DFT results

Within r2SCAN+rVV10, BaSrZn2 (R3m) is found to have an exfoliation energy of 30.7 meV/Å², an exfoliation energy of 138 meV per atom, a Fermi-level DOS of the isolated layer of 0.60 per eV per atom, an electrostatic potential step across the monolayer of 0.08 eV and a layer thickness d (between outermost atomic centres) of 4.03 Å.
ZrSnBr6 (C2/m) was studied in r2SCAN+rVV10, where its exfoliation energy equals 12.7 meV/Å², its exfoliation energy equals 73 meV per atom, its ionisation energy I of the free-standing layer equals 6.40 eV and its monolayer EA equals 4.34 eV.
Within r2SCAN+rVV10, germanium monoselenide (R-3m) is found to have an exfoliation energy of 28.1 meV/Å², an exfoliation energy of 172 meV per atom, an exfoliation energy for a more favorable stacking order of 28.2 meV/Å² and an electrostatic potential step across the monolayer of 0.30 eV.
Within r2SCAN+rVV10, MnSnS4 (P2/m) is found to have an exfoliation energy of 17.0 meV/Å², an exfoliation energy of 61 meV per atom and an exfoliation energy for a more favorable stacking order of 18.6 meV/Å².
RhGeS3 (C2/m) was studied in r2SCAN+rVV10, where its exfoliation energy equals 17.3 meV/Å², its exfoliation energy equals 36 meV per atom, its ionisation energy I of the free-standing layer equals 5.35 eV, its monolayer EA equals 4.67 eV and its layer thickness d (between outermost atomic centres) equals 8.28 Å.
Within r2SCAN+rVV10, PdSn4S3 (Pm) is found to have an exfoliation energy of 34.7 meV/Å², an exfoliation energy of 69 meV per atom, a Fermi-level DOS of the isolated layer of 0.15 per eV per atom, an electrostatic potential step across the monolayer of 0.75 eV and a layer thickness d (between outermost atomic centres) of 8.68 Å.
LiSrSeBr (R-3m) was studied in r2SCAN+rVV10, where its exfoliation energy equals 11.0 meV/Å², its exfoliation energy equals 23 meV per atom, its ionisation energy I of the free-standing layer equals 6.88 eV and its monolayer EA equals 2.98 eV.
CrSb2Se4 (C2/m) was studied in r2SCAN+rVV10, where its exfoliation energy equals 25.1 meV/Å², its exfoliation energy equals 93 meV per atom, its Fermi-level DOS of the isolated layer equals 0.16 per eV per atom, its band overlap energy of an isolated layer equals 0.38 eV and its single-layer work function Φ equals 3.82 eV.
PbSb2Te4 (R-3m) was studied in r2SCAN+rVV10, where its exfoliation energy equals 19.7 meV/Å², its exfoliation energy equals 46 meV per atom and its ionisation energy I of the free-standing layer equals 5.23 eV.
Within r2SCAN+rVV10, YBiSe3 (R3m) is found to have an exfoliation energy of 20.3 meV/Å², an exfoliation energy of 60 meV per atom, an electrostatic potential step across the monolayer of 1.14 eV and a layer thickness d (between outermost atomic centres) of 6.72 Å.
TaTe2 (R3m) was studied in r2SCAN+rVV10, where its exfoliation energy equals 23.0 meV/Å², its exfoliation energy equals 90 meV per atom, its ionisation energy I of the free-standing layer equals 5.25 eV and its monolayer EA equals 4.97 eV.
Cr2AsTe6 (P-31m) was studied in r2SCAN+rVV10, where its exfoliation energy equals 31.7 meV/Å², its exfoliation energy equals 150 meV per atom, its exfoliation energy without layer relaxation equals 40.9 meV/Å², its Fermi-level DOS of the isolated layer equals 0.46 per eV per atom and its single-layer work function Φ equals 5.45 eV.